Calculated properties

At the r2SCAN meta-GGA level, magnesium selenite in Pnma shows a net magnetization of 0.00 μB/atom.
At the r2SCAN meta-GGA level, yttrium manganese iron oxide (Y<sub>2</sub>MnFeO<sub>6</sub>) in P2<sub>1</sub>/c shows a net magnetization of 0.00 μB/atom.
According to GGA-PBE, Ca2Cd3Pb in P63/mmc has a net magnetization of 0.00 μB/atom.
According to r2SCAN+rVV10, Ca<sub>4</sub>SeS<sub>3</sub> in I-43m has a net magnetization of 0.00 μB/atom.
At the r2SCAN+rVV10 level, potassium tritelluride in Pmmn shows a net magnetization of 0.00 μB/atom.
According to r2SCAN meta-GGA, sodium magnesium tin germanide (Na<sub>2</sub>MgSnGe<sub>4</sub>) in I-42d has a net magnetization of 0.00 μB/atom.
At the r2SCAN meta-GGA level, neodymium manganese rhodium boride (NdMnRh<sub>3</sub>B) in P6/mmm (remark: 4f moments left out) shows a net magnetization of 0.00 μB/atom.
At the GGA-PBE level, V<sub>5</sub>CN<sub>4</sub> in Amm2 shows a net magnetization of 0.00 μB/atom.